{"formula": "TaCl₅ adsorbed on the Al-terminated Al₃Ta(110) surface pre-covered by 4.3 I nm⁻²", "case": "supercell area of 1.4 nm²", "xc": "rev-vdW-DF2", "remark": "a rough estimate, and no saddle; the path's top lies elsewhere", "molecular penetration barrier of the covering layer, gas-phase reference [eV]": 0.21}